Relaxed structures from a DFT study of these cases:
- MoCl5 adsorbed on a full inhibitor layer of (dimethylamino)dimethyl(3,3,3-trifluoropropyl)silane (bound by SiMe2(C2H4CF3)(NMe2) + H* → SiC5H10F3* + C2H7N; 2.1 per nm²) on amorphous SiO2 with 4.1 OH per nm²
- the reaction O-H* + MoCl5 → O-MoCl4* + HCl at a full inhibitor layer of (dimethylamino)dimethyl(3,3,3-trifluoropropyl)silane (bound by SiMe2(C2H4CF3)(NMe2) + H* → SiC5H10F3* + C2H7N; 2.1 per nm²) on amorphous SiO2 with 4.1 OH per nm²
- the reaction O-[C5H10F3Si]* + MoCl5 → O-MoCl4* + [C5H10F3Si]Cl at a full inhibitor layer of (dimethylamino)dimethyl(3,3,3-trifluoropropyl)silane (bound by SiMe2(C2H4CF3)(NMe2) + H* → SiC5H10F3* + C2H7N; 2.1 per nm²) on amorphous SiO2 with 4.1 OH per nm²
- MoCl5 adsorbed on a full inhibitor layer of (dimethylamino)dimethyl(3,3,3-trifluoropropyl)silane (bound by SiMe2(C2H4CF3)(NMe2) + H* → SiC5H10F3* + C2H7N; 2.1 per nm²), less one molecule per cell, on amorphous SiO2 with 4.1 OH per nm²
- the reaction O-H* + MoCl5 → O-MoCl4* + HCl at a full inhibitor layer of (dimethylamino)dimethyl(3,3,3-trifluoropropyl)silane (bound by SiMe2(C2H4CF3)(NMe2) + H* → SiC5H10F3* + C2H7N; 2.1 per nm²), less one molecule per cell, on amorphous SiO2 with 4.1 OH per nm²
- the reaction O-[C5H10F3Si]* + MoCl5 → O-MoCl4* + [C5H10F3Si]Cl at a full inhibitor layer of (dimethylamino)dimethyl(3,3,3-trifluoropropyl)silane (bound by SiMe2(C2H4CF3)(NMe2) + H* → SiC5H10F3* + C2H7N; 2.1 per nm²), less one molecule per cell, on amorphous SiO2 with 4.1 OH per nm²

They can include metastable forms and reference structures, such as a clean host or a free molecule. Learned potentials proposed many of the starting structures, and made any amorphous part.

A slab (C10Cl5F6H30MoO60Si31, net moment 1 μB), relaxed in r2SCAN+rVV10 with the first 34 atoms held:
143
Lattice="12.0481 0 0 -0.1842 12.0409 0 0 0 27.5" pbc="T T F"
H 6.495 8.504 6
H 1.397 2.37 6.221
H 5.891 4.253 6.189
H 11.44 11.547 6.235
O 0.269 11.591 6.618
O 0.771 2.226 6.933
O 8.161 3.645 7.092
H 10.633 4.226 7.212
Si 6.606 3.958 7.436
Si 6.571 8.685 7.449
Si 0.771 0.764 7.654
O 7.192 10.182 7.743
H 2.94 4.14 7.884
Si 9.444 3.98 8.027
O 5.941 2.668 8.148
O 7.549 7.546 8.092
O 5.076 8.57 8.086
O 2.237 0.405 8.21
O 6.488 5.182 8.481
O 9.145 0.083 8.704
O 11.695 0.874 8.784
O 9.067 5.368 8.81
O 3.884 10.753 8.875
O 9.703 2.679 8.951
Si 7.654 6.183 8.968
Si 7.948 10.878 9
Si 3.326 0.06 9.347
Si 10.2 1.178 9.301
Si 4.285 9.267 9.312
O 8.806 9.659 9.647
O 2.968 8.441 9.835
O 6.863 11.426 10.101
O 5.329 9.28 10.562
O 2.308 11.819 10.685
Si 3.015 4.306 9.328
O 3.03 5.901 9.465
O 4.471 1.162 9.659
Si 5.36 2.514 9.662
O 4.375 3.741 9.99
O 1.79 3.631 10.149
O 7.315 6.455 10.521
Si 2.854 7.026 10.58
O 6.536 2.625 10.781
O 10.359 1.108 10.905
Si 9.184 9.474 11.218
O 1.405 6.795 11.28
O 10.67 10.017 11.469
O 11.726 3.299 11.558
O 4.126 7.04 11.598
Si 1.295 3.333 11.662
O 9.007 7.962 11.744
Si 7.1 11.493 11.712
O 9.04 3.175 11.768
Si 10.456 2.376 11.921
Si 4.974 8.404 11.921
O 7.969 0.865 12.029
Si 7.604 2.435 11.985
Si 7.666 7.072 11.967
Si 2.008 0.308 12.127
O 8.164 10.357 12.103
O 1.963 1.942 12.19
O 0.314 11.848 12.329
O 6.411 7.961 12.513
O 1.685 4.588 12.654
Si 1.156 6.135 12.745
O 5.867 11.35 12.748
Si 11.432 10.617 12.754
O 3.995 9.276 12.86
O 7.952 5.922 13.051
O 2.739 11.625 13.249
O 11.688 6.159 13.338
O 0.282 9.381 13.273
O 10.765 1.834 13.417
O 7.069 2.778 13.473
O 1.922 7.183 13.74
O 10.376 11.256 13.833
Si 3.367 10.3 13.951
Si 1.143 8.507 14.331
Si 10.255 0.699 14.437
Si 5.94 11.318 14.409
O 9.326 4.233 14.514
Si 8.568 5.675 14.522
F 3.699 2.487 14.618
O 8.723 0.991 14.776
Si 7.358 1.908 14.837
H 4.505 6.371 14.839
H 7.997 10.426 14.785
Si 11.256 6.572 14.876
O 9.661 6.837 14.875
H 5.396 7.901 14.887
O 2.284 9.505 14.87
O 7.059 10.287 14.94
O 4.535 10.747 14.947
O 6.219 0.779 14.964
H 1.77 4.097 15.121
H 10.07 4.151 15.124
F 1.831 1.524 15.184
O 0.043 7.891 15.353
C 4.958 7.112 15.502
C 2.824 2.375 15.63
O 7.411 5.633 15.641
H -0.011 0.952 15.779
O 11.078 0.85 15.879
O 11.607 5.351 15.871
C 2.24 3.701 16.024
H 7.383 3.801 15.984
O 7.293 2.848 16.134
H 4.165 7.574 16.096
H 3.076 4.359 16.272
F 3.436 1.741 16.634
Si 6.273 6.404 16.597
Cl 9.808 9.838 16.613
H 0.564 2.749 16.994
H 7.363 8.577 16.952
H 5.21 4.238 17.096
C 1.252 3.578 17.178
Cl 0.72 11.051 17.176
H 2.011 6.751 17.288
Si 0.179 5.087 17.405
C 7.099 7.731 17.588
C 5.562 5.076 17.707
Cl 8.849 0.566 17.909
Mo 10.662 11.562 17.914
C 1.172 6.553 17.961
H 0.571 7.463 18.013
H 1.772 3.325 18.106
H 10.189 3.903 18.146
H 8.01 7.384 18.081
H 4.676 5.508 18.189
H 7.366 4.027 18.337
H 6.422 8.104 18.362
C 10.778 4.749 18.512
H 10.126 5.625 18.569
C 6.512 4.544 18.779
F 5.342 2.497 19.026
H 1.582 6.362 18.956
Cl 11.741 1.254 19.172
H 6.897 5.346 19.413
H 11.097 4.504 19.528
C 5.843 3.553 19.693
Cl 10.523 10.27 19.736
F 4.812 4.112 20.37
F 6.702 3.073 20.614

A slab (C10F6H30O60Si31), relaxed in r2SCAN+rVV10 with the first 34 atoms held:
137
Lattice="12.0481 0 0 -0.1842 12.0409 0 0 0 27.5" pbc="T T F"
H 6.495 8.504 6
H 1.397 2.37 6.221
H 5.891 4.253 6.189
H 11.44 11.547 6.235
O 0.269 11.591 6.618
O 0.771 2.226 6.933
O 8.161 3.645 7.092
H 10.633 4.226 7.212
Si 6.606 3.958 7.436
Si 6.571 8.685 7.449
Si 0.771 0.764 7.654
O 7.192 10.182 7.743
H 2.94 4.14 7.884
Si 9.444 3.98 8.027
O 5.941 2.668 8.148
O 7.549 7.546 8.092
O 5.076 8.57 8.086
O 2.237 0.405 8.21
O 6.488 5.182 8.481
O 9.145 0.083 8.704
O 11.695 0.874 8.784
O 9.067 5.368 8.81
O 3.884 10.753 8.875
O 9.703 2.679 8.951
Si 7.654 6.183 8.968
Si 7.948 10.878 9
Si 3.326 0.06 9.347
Si 10.2 1.178 9.301
Si 4.285 9.267 9.312
O 8.806 9.659 9.647
O 2.968 8.441 9.835
O 6.863 11.426 10.101
O 5.329 9.28 10.562
O 2.308 11.819 10.685
Si 3.015 4.299 9.33
O 3.013 5.894 9.473
O 4.469 1.164 9.657
Si 5.362 2.513 9.665
O 4.381 3.746 9.988
O 1.8 3.607 10.152
O 7.316 6.452 10.522
Si 2.854 7.026 10.581
O 6.529 2.612 10.794
O 10.351 1.099 10.9
Si 9.18 9.476 11.221
O 1.411 6.804 11.296
O 11.72 3.294 11.544
O 10.657 10.024 11.497
O 4.132 7.038 11.593
Si 1.287 3.321 11.662
O 9.007 7.964 11.747
Si 7.091 11.5 11.708
O 9.032 3.173 11.755
Si 10.447 2.37 11.913
Si 4.975 8.403 11.922
O 7.967 0.861 12.046
Si 7.602 2.433 11.999
Si 7.67 7.067 11.966
Si 2.002 0.295 12.13
O 8.146 10.348 12.11
O 1.945 1.93 12.211
O 0.313 11.829 12.343
O 6.414 7.957 12.512
O 1.682 4.581 12.649
O 5.846 11.355 12.729
Si 1.163 6.129 12.752
Si 11.418 10.616 12.79
O 3.997 9.262 12.876
O 7.969 5.925 13.054
O 2.739 11.608 13.245
O 11.694 6.154 13.342
O 0.264 9.367 13.3
O 10.755 1.818 13.389
O 7.078 2.777 13.49
O 1.925 7.175 13.757
O 10.379 11.247 13.885
Si 3.37 10.294 13.961
Si 1.142 8.498 14.346
H 7.91 10.256 14.311
Si 5.948 11.321 14.387
Si 10.299 0.722 14.487
O 9.328 4.206 14.503
Si 8.581 5.649 14.522
F 3.629 2.17 14.689
O 8.766 1.043 14.836
Si 7.383 1.912 14.862
Si 11.276 6.541 14.887
H 4.59 6.608 14.859
O 9.679 6.8 14.907
H 5.587 8.074 14.895
O 2.276 9.508 14.885
O 7.121 10.312 14.861
O 4.547 10.751 14.947
O 6.249 0.769 14.964
H 1.443 3.467 15.036
H 10.081 4.104 15.097
O 0.046 7.87 15.376
C 5.101 7.318 15.514
O 7.411 5.612 15.632
F 2.068 1.017 15.671
H 0.039 0.721 15.837
C 2.866 2.129 15.791
O 11.147 0.92 15.851
C 2.044 3.378 15.944
H 2.753 4.211 15.938
O 11.644 5.301 15.854
H 7.323 3.809 16.004
H 4.349 7.831 16.119
O 7.26 2.854 16.157
Si 6.372 6.509 16.589
F 3.671 1.9 16.835
H 7.823 8.481 16.817
H 5.099 4.483 17.146
H 0.464 2.546 17.16
C 1.169 3.381 17.194
H 2.132 6.494 17.213
Si 0.197 4.966 17.378
C 7.378 7.766 17.513
C 5.542 5.289 17.741
C 1.311 6.352 17.921
H 0.78 7.302 18
H 1.787 3.24 18.087
H 10.131 3.933 18.098
H 8.183 7.307 18.091
H 4.707 5.824 18.21
H 6.75 8.334 18.204
H 7.202 4.041 18.399
C 10.777 4.723 18.49
H 10.184 5.638 18.567
C 6.432 4.686 18.826
H 1.748 6.124 18.896
F 5.021 2.818 19.198
H 6.927 5.459 19.418
H 11.075 4.434 19.5
C 5.655 3.841 19.798
F 4.705 4.56 20.444
F 6.456 3.314 20.746

A slab (C10Cl5F6H30MoO60Si31, net moment 1 μB), relaxed in r2SCAN+rVV10 with the first 34 atoms held:
143
Lattice="12.0481 0 0 -0.1842 12.0409 0 0 0 27.5" pbc="T T F"
H 6.495 8.504 6
H 1.397 2.37 6.221
H 5.891 4.253 6.189
H 11.44 11.547 6.235
O 0.269 11.591 6.618
O 0.771 2.226 6.933
O 8.161 3.645 7.092
H 10.633 4.226 7.212
Si 6.606 3.958 7.436
Si 6.571 8.685 7.449
Si 0.771 0.764 7.654
O 7.192 10.182 7.743
H 2.94 4.14 7.884
Si 9.444 3.98 8.027
O 5.941 2.668 8.148
O 7.549 7.546 8.092
O 5.076 8.57 8.086
O 2.237 0.405 8.21
O 6.488 5.182 8.481
O 9.145 0.083 8.704
O 11.695 0.874 8.784
O 9.067 5.368 8.81
O 3.884 10.753 8.875
O 9.703 2.679 8.951
Si 7.654 6.183 8.968
Si 7.948 10.878 9
Si 3.326 0.06 9.347
Si 10.2 1.178 9.301
Si 4.285 9.267 9.312
O 8.806 9.659 9.647
O 2.968 8.441 9.835
O 6.863 11.426 10.101
O 5.329 9.28 10.562
O 2.308 11.819 10.685
Si 3.011 4.303 9.328
O 3.04 5.9 9.451
O 4.472 1.16 9.659
Si 5.361 2.513 9.663
O 4.367 3.734 9.992
O 1.78 3.645 10.156
O 7.309 6.46 10.52
Si 2.862 7.021 10.567
O 6.537 2.633 10.78
O 10.358 1.106 10.908
Si 9.184 9.467 11.215
O 1.413 6.791 11.261
O 10.68 9.998 11.438
O 11.728 3.283 11.591
O 4.132 7.034 11.588
Si 1.295 3.336 11.672
O 9.005 7.957 11.745
Si 7.099 11.484 11.717
O 9.044 3.164 11.776
Si 10.455 2.359 11.945
Si 4.972 8.399 11.917
O 7.954 0.863 12.025
Si 7.602 2.435 11.986
Si 7.661 7.071 11.968
Si 2 0.32 12.116
O 8.173 10.356 12.098
O 1.979 1.949 12.188
O 0.302 11.869 12.288
O 6.404 7.96 12.52
O 1.686 4.595 12.66
Si 1.161 6.14 12.725
Si 11.442 10.621 12.709
O 5.869 11.327 12.762
O 3.972 9.261 12.857
O 7.946 5.917 13.047
O 0.33 9.403 13.217
O 11.688 6.198 13.294
O 2.708 11.623 13.251
O 10.752 1.814 13.446
O 7.071 2.782 13.475
O 1.937 7.191 13.718
O 10.385 11.237 13.787
Si 3.365 10.307 13.928
Si 1.141 8.506 14.286
Si 10.235 0.65 14.431
Si 5.934 11.324 14.426
O 9.369 4.236 14.468
Si 8.583 5.66 14.507
O 8.689 0.941 14.739
Si 7.355 1.901 14.832
Si 11.257 6.586 14.837
F 4.474 3.388 14.914
O 9.664 6.837 14.861
O 2.261 9.525 14.879
O 4.515 10.749 14.938
O 6.19 0.793 14.966
F 2.789 2.021 14.99
H 4.548 6.33 14.976
H 5.398 7.886 14.998
O 7.036 10.292 14.974
H 10.108 4.149 15.083
H 2.197 4.534 15.177
H 7.95 10.523 15.173
O 0.035 7.917 15.307
O 7.441 5.597 15.641
C 5 7.085 15.625
C 3.457 2.954 15.699
O 11.654 5.369 15.812
O 10.985 0.694 15.91
H 7.374 3.787 15.985
O 7.384 2.829 16.137
C 2.571 4.098 16.107
H 4.216 7.524 16.249
H 1.641 10.664 16.178
Cl 9.9 9.952 16.436
H 0.873 2.852 16.585
H 3.217 4.841 16.58
Si 6.384 6.406 16.659
F 4.009 2.327 16.751
H 7.505 8.588 16.856
C 1.434 3.677 17.036
Cl 1.404 11.662 16.989
H 1.981 6.894 17.208
H 5.398 4.251 17.332
Si 0.259 5.102 17.331
C 7.286 7.764 17.536
Mo 10.652 11.883 17.554
C 5.806 5.107 17.876
C 1.198 6.6 17.91
H 1.839 3.3 17.979
H 8.23 7.427 17.971
H 0.539 7.46 18.05
Cl 8.732 0.36 18.101
H 10.233 3.96 18.073
H 7.746 4.187 18.261
H 6.67 8.164 18.347
C 10.857 4.776 18.442
H 4.984 5.53 18.465
H 10.246 5.683 18.487
Cl 11.655 1.562 18.847
C 6.907 4.612 18.815
H 1.675 6.386 18.871
F 5.946 2.463 19.086
Cl 11.307 10.423 19.191
H 7.297 5.417 19.443
H 11.154 4.524 19.461
C 6.432 3.529 19.746
F 7.431 3.087 20.535
F 5.446 3.966 20.564

A slab (C10Cl4F6H29MoO60Si31, net moment 1 μB), relaxed in r2SCAN+rVV10 with the first 34 atoms held:
141
Lattice="12.0481 0 0 -0.1842 12.0409 0 0 0 27.5" pbc="T T F"
H 6.495 8.504 6
H 1.397 2.37 6.221
H 5.891 4.253 6.189
H 11.44 11.547 6.235
O 0.269 11.591 6.618
O 0.771 2.226 6.933
O 8.161 3.645 7.092
H 10.633 4.226 7.212
Si 6.606 3.958 7.436
Si 6.571 8.685 7.449
Si 0.771 0.764 7.654
O 7.192 10.182 7.743
H 2.94 4.14 7.884
Si 9.444 3.98 8.027
O 5.941 2.668 8.148
O 7.549 7.546 8.092
O 5.076 8.57 8.086
O 2.237 0.405 8.21
O 6.488 5.182 8.481
O 9.145 0.083 8.704
O 11.695 0.874 8.784
O 9.067 5.368 8.81
O 3.884 10.753 8.875
O 9.703 2.679 8.951
Si 7.654 6.183 8.968
Si 7.948 10.878 9
Si 3.326 0.06 9.347
Si 10.2 1.178 9.301
Si 4.285 9.267 9.312
O 8.806 9.659 9.647
O 2.968 8.441 9.835
O 6.863 11.426 10.101
O 5.329 9.28 10.562
O 2.308 11.819 10.685
Si 3.017 4.301 9.329
O 3.038 5.897 9.457
O 4.472 1.16 9.656
Si 5.361 2.511 9.662
O 4.378 3.739 9.991
O 1.797 3.621 10.153
O 7.31 6.459 10.519
Si 2.863 7.021 10.571
O 6.54 2.614 10.777
O 10.355 1.104 10.904
Si 9.175 9.473 11.222
O 1.414 6.788 11.264
O 10.653 10.019 11.498
O 11.726 3.293 11.556
O 4.135 7.036 11.589
Si 1.296 3.321 11.667
Si 7.086 11.506 11.707
O 9.037 3.174 11.761
O 8.998 7.964 11.751
Si 10.452 2.377 11.914
Si 4.973 8.403 11.922
O 7.97 0.867 12.037
Si 7.6 2.44 11.989
Si 7.66 7.065 11.967
Si 2.001 0.292 12.134
O 8.141 10.351 12.111
O 1.952 1.927 12.198
O 0.306 11.829 12.339
O 6.411 7.961 12.521
O 1.685 4.581 12.651
Si 1.158 6.128 12.725
O 5.84 11.369 12.724
Si 11.424 10.608 12.786
O 4 9.269 12.868
O 7.956 5.914 13.042
O 11.681 6.172 13.287
O 0.258 9.368 13.319
O 2.723 11.601 13.257
O 10.757 1.82 13.404
O 7.051 2.794 13.467
O 1.924 7.169 13.725
O 10.359 11.239 13.873
Si 3.367 10.286 13.965
H 7.822 10.178 14.197
Si 1.147 8.48 14.346
Si 10.211 0.702 14.413
Si 5.931 11.343 14.386
O 9.324 4.202 14.481
Si 8.573 5.644 14.51
O 8.699 1.04 14.768
Si 7.326 1.938 14.846
Si 11.271 6.525 14.842
O 9.677 6.797 14.877
O 2.294 9.471 14.877
O 7.146 10.382 14.853
O 4.545 10.745 14.947
O 6.188 0.801 14.953
F 2.946 1.958 15.03
F 4.507 3.467 14.998
H 5.44 8.02 15.007
H 10.101 4.13 15.05
H 4.546 6.491 15.075
H 2.162 4.437 15.195
O 0.057 7.83 15.363
O 7.409 5.617 15.623
C 5.055 7.248 15.677
O 11.057 0.848 15.842
C 3.51 2.943 15.757
O 11.638 5.252 15.759
H 7.274 3.826 15.997
O 7.293 2.868 16.147
C 2.519 4.01 16.135
H 4.319 7.728 16.328
H 0.88 2.654 16.462
H 3.081 4.788 16.658
Si 6.457 6.533 16.658
H 7.838 8.576 16.657
F 4.083 2.371 16.826
C 1.364 3.485 16.986
Cl 1.243 11.597 17.098
Si 0.095 4.821 17.296
Mo 11.23 0.011 17.443
H 5.305 4.512 17.437
C 7.522 7.851 17.41
Cl 10.656 9.844 17.545
H 1.705 6.691 17.58
H 10.12 3.41 17.668
H 1.741 3.079 17.929
C 5.824 5.33 17.944
H 8.42 7.434 17.874
Cl 9.022 0.373 18.015
C 0.855 6.291 18.138
C 10.609 4.251 18.17
H 9.894 5.08 18.193
H 6.976 8.404 18.178
H 7.625 4.157 18.304
H 0.136 7.105 18.255
H 5.072 5.857 18.543
C 6.893 4.743 18.864
H 1.209 6.014 19.135
H 10.794 3.95 19.203
Cl 11.831 1.11 19.32
F 5.656 2.781 19.344
H 7.43 5.521 19.411
C 6.317 3.811 19.897
F 7.284 3.292 20.681
F 5.445 4.442 20.717

A slab (C10F6H30O60Si31), relaxed in r2SCAN+rVV10 with the first 34 atoms held:
137
Lattice="12.0481 0 0 -0.1842 12.0409 0 0 0 27.5" pbc="T T F"
H 6.495 8.504 6
H 1.397 2.37 6.221
H 5.891 4.253 6.189
H 11.44 11.547 6.235
O 0.269 11.591 6.618
O 0.771 2.226 6.933
O 8.161 3.645 7.092
H 10.633 4.226 7.212
Si 6.606 3.958 7.436
Si 6.571 8.685 7.449
Si 0.771 0.764 7.654
O 7.192 10.182 7.743
H 2.94 4.14 7.884
Si 9.444 3.98 8.027
O 5.941 2.668 8.148
O 7.549 7.546 8.092
O 5.076 8.57 8.086
O 2.237 0.405 8.21
O 6.488 5.182 8.481
O 9.145 0.083 8.704
O 11.695 0.874 8.784
O 9.067 5.368 8.81
O 3.884 10.753 8.875
O 9.703 2.679 8.951
Si 7.654 6.183 8.968
Si 7.948 10.878 9
Si 3.326 0.06 9.347
Si 10.2 1.178 9.301
Si 4.285 9.267 9.312
O 8.806 9.659 9.647
O 2.968 8.441 9.835
O 6.863 11.426 10.101
O 5.329 9.28 10.562
O 2.308 11.819 10.685
Si 3.023 4.3 9.333
O 3.013 5.894 9.474
O 4.473 1.165 9.662
Si 5.37 2.514 9.668
O 4.393 3.749 9.99
O 1.816 3.599 10.159
O 7.323 6.453 10.525
Si 2.847 7.026 10.584
O 6.556 2.627 10.789
O 10.339 1.072 10.899
Si 9.19 9.482 11.218
O 1.407 6.797 11.297
O 11.74 3.247 11.537
O 10.666 10.031 11.482
O 4.133 7.041 11.585
Si 1.309 3.313 11.672
O 9.017 7.969 11.736
Si 7.089 11.486 11.709
Si 10.491 2.311 11.925
O 9.072 3.152 11.852
Si 4.972 8.405 11.923
O 7.973 0.85 12.028
Si 7.606 2.412 12.007
Si 7.675 7.086 11.965
Si 2.008 0.291 12.135
O 8.15 10.345 12.107
O 1.974 1.926 12.221
O 0.309 11.844 12.332
O 6.412 7.963 12.513
O 1.667 4.578 12.654
O 5.845 11.36 12.731
Si 1.141 6.126 12.758
Si 11.433 10.611 12.78
O 3.999 9.253 12.887
O 7.979 5.964 13.066
O 2.73 11.591 13.25
O 11.67 6.156 13.338
O 0.296 9.373 13.271
O 10.782 1.788 13.411
H 5.226 5.518 13.356
O 7.091 2.759 13.499
H 9.324 3.853 13.629
O 1.912 7.168 13.757
O 10.388 11.224 13.879
Si 3.363 10.281 13.973
H 4.907 4.054 14.287
C 4.841 5.143 14.305
H 3.784 5.418 14.35
Si 1.129 8.491 14.349
H 7.961 10.344 14.413
Si 5.94 11.324 14.394
Si 10.306 0.688 14.504
O 9.302 4.223 14.522
Si 8.552 5.664 14.555
O 8.758 1.002 14.792
Si 7.39 1.885 14.876
F 3.473 1.955 14.898
Si 11.281 6.507 14.91
O 2.273 9.492 14.892
O 7.119 10.334 14.876
O 4.542 10.75 14.949
O 6.225 0.778 14.963
O 9.681 6.759 14.983
H 1.192 3.164 15.161
H 5.836 8.227 15.153
O 0.014 7.885 15.356
O 7.371 5.609 15.646
O 11.792 5.315 15.841
Si 5.712 5.847 15.786
H -0.009 0.637 15.932
F 1.939 0.789 15.9
O 11.103 0.856 15.892
C 2.686 1.942 15.988
H 2.494 4.019 15.966
C 5.419 7.662 15.988
H 4.349 7.879 16.042
C 1.816 3.166 16.058
H 7.58 3.714 16.127
O 7.284 2.797 16.188
H 5.885 8.058 16.894
H 5.123 3.831 17.046
F 3.477 1.789 17.055
C 0.97 3.247 17.326
C 5.117 4.898 17.281
H 0.299 2.386 17.384
Si -0.063 4.814 17.411
H 4.066 5.184 17.415
H 9.791 3.715 17.504
H 1.792 6.388 17.834
C 10.299 4.47 18.111
H 9.686 5.375 18.124
H 1.618 3.207 18.207
C 0.849 6.145 18.333
H 0.266 7.067 18.395
H 6.902 4.793 18.523
C 5.865 5.132 18.589
H 5.878 6.186 18.876
H 10.354 4.09 19.134
H 1.091 5.827 19.35
F 5.235 3.05 19.529
C 5.235 4.38 19.732
F 3.943 4.744 19.921
F 5.876 4.606 20.895

A slab (C10Cl5F6H30MoO60Si31, net moment 1 μB), relaxed in r2SCAN+rVV10 with the first 34 atoms held:
143
Lattice="12.0481 0 0 -0.1842 12.0409 0 0 0 27.5" pbc="T T F"
H 6.495 8.504 6
H 1.397 2.37 6.221
H 5.891 4.253 6.189
H 11.44 11.547 6.235
O 0.269 11.591 6.618
O 0.771 2.226 6.933
O 8.161 3.645 7.092
H 10.633 4.226 7.212
Si 6.606 3.958 7.436
Si 6.571 8.685 7.449
Si 0.771 0.764 7.654
O 7.192 10.182 7.743
H 2.94 4.14 7.884
Si 9.444 3.98 8.027
O 5.941 2.668 8.148
O 7.549 7.546 8.092
O 5.076 8.57 8.086
O 2.237 0.405 8.21
O 6.488 5.182 8.481
O 9.145 0.083 8.704
O 11.695 0.874 8.784
O 9.067 5.368 8.81
O 3.884 10.753 8.875
O 9.703 2.679 8.951
Si 7.654 6.183 8.968
Si 7.948 10.878 9
Si 3.326 0.06 9.347
Si 10.2 1.178 9.301
Si 4.285 9.267 9.312
O 8.806 9.659 9.647
O 2.968 8.441 9.835
O 6.863 11.426 10.101
O 5.329 9.28 10.562
O 2.308 11.819 10.685
Si 3.017 4.317 9.34
O 2.978 5.907 9.517
O 4.472 1.17 9.665
Si 5.37 2.52 9.671
O 4.393 3.759 9.985
O 1.811 3.623 10.173
O 7.313 6.472 10.518
Si 2.816 7.043 10.629
O 6.565 2.637 10.79
O 10.354 1.079 10.898
Si 9.204 9.478 11.21
O 1.395 6.791 11.398
O 10.694 10.018 11.42
O 11.768 3.261 11.583
O 4.115 7.066 11.617
Si 1.339 3.339 11.698
O 9.013 7.972 11.748
Si 7.109 11.498 11.702
O 9.104 3.162 11.836
Si 10.515 2.313 11.931
Si 4.965 8.429 11.934
O 7.986 0.864 12.029
Si 7.633 2.434 12
Si 7.659 7.094 11.962
Si 2.029 0.332 12.124
O 8.184 10.364 12.104
O 2.031 1.96 12.214
O 0.307 11.933 12.28
O 6.41 7.988 12.519
O 1.719 4.581 12.701
Si 11.5 10.634 12.675
O 5.865 11.345 12.713
Si 1.187 6.116 12.886
O 4.001 9.295 12.89
O 7.933 5.941 13.041
O 0.502 9.462 13.05
O 2.749 11.648 13.245
O 10.793 1.773 13.416
O 7.152 2.788 13.5
O 11.782 6.015 13.648
H 9.488 3.942 13.672
H 5.021 5.782 13.661
O 1.944 7.229 13.813
O 10.437 11.175 13.801
Si 3.389 10.346 13.971
H 7.873 10.139 14.186
Si 1.178 8.608 14.26
Si 5.986 11.323 14.373
Si 10.337 0.618 14.461
H 4.844 4.24 14.499
Si 8.541 5.717 14.529
O 9.389 4.327 14.551
C 4.755 5.324 14.615
O 8.827 1.021 14.829
F 3.457 1.893 14.81
H 3.706 5.568 14.807
O 9.601 6.919 14.846
O 7.194 10.359 14.832
O 6.291 0.777 14.922
Si 7.44 1.894 14.864
O 2.278 9.595 14.891
O 4.58 10.786 14.943
Si 11.197 6.753 15.011
O -0.115 8.192 15.124
H 0.796 2.54 15.354
H 5.97 8.314 15.365
O 7.412 5.618 15.658
O 11.219 0.681 15.824
H 11.99 0.109 15.882
H 0.793 4.186 15.94
Si 5.799 5.95 16.018
C 3.153 1.795 16.121
H 7.586 3.724 16.123
F 2.351 0.694 16.239
O 7.291 2.805 16.168
C 1.017 3.156 16.226
H 3.081 3.875 16.231
C 5.645 7.775 16.256
O 11.479 6.061 16.476
H 4.611 8.058 16.465
C 2.497 3.046 16.628
F 4.282 1.52 16.781
H 9.905 3.921 16.994
H 9.625 2.179 17.133
H 6.264 8.131 17.083
H 5.329 3.923 17.289
Cl 2.024 7.076 17.35
C 10.134 3.031 17.578
C 5.405 4.979 17.564
Si 11.951 2.748 17.678
H 2.642 3.067 17.711
H 4.415 5.296 17.91
Cl 11.248 8.907 17.885
Mo 11.877 6.766 18.203
H 0.016 0.358 18.282
H 7.437 4.913 18.351
H 9.74 3.172 18.587
C 0.395 1.287 18.709
C 6.421 5.125 18.692
H 1.475 1.195 18.827
Cl 0.566 4.356 18.992
Cl 9.771 6.247 18.987
H 6.425 6.133 19.112
F 6.228 2.885 19.433
H 12.006 1.394 19.704
C 6.152 4.173 19.827
Cl 0.649 7.165 20.289
F 4.923 4.345 20.358
F 7.041 4.332 20.827
